Simulation summary

interstitial F in amorphous In-Ga oxide (In:Ga = 1:5), mean over sites | DD-PBE0 (remark: a learned potential made the glass; not checked against measurements; a lower hop is often missed; one hop doesn't show how mobile it is) | minimum hopping barrier Eb of F in charge state -1: 0.91 eV